Simulation summary

| Formula | Symmetry | Theory | Result |
|---|---|---|---|
| Co2NiSi (cobalt nickel silicide) | Fm-3m | r2SCAN | density 8.01 g/cm³; energy above competing phases 72 meV/atom; cohesive energy 4.94 eV/atom; states at Fermi level 0.95 per eV per atom |
| intermetallic Y2MgNi2 | P4/mbm | r2SCAN | volume 20 Å³/atom |